Calculated properties

NaAg3HfS4 (P-43m), neutral Ag-on-S antisite, 36-atom cell by AM05 -> computed largest E_g near the Fermi energy 1.623 eV, computed HOMO-LUMO gap 0.000 eV